DFT results

r2SCAN meta-GGA predicts that the (001) surface plane of tantalum vanadium carbide (Ta₂VC₃) in Immm (4.7 Å slab) has a calculated VBM–CBM gap of 0.00 eV.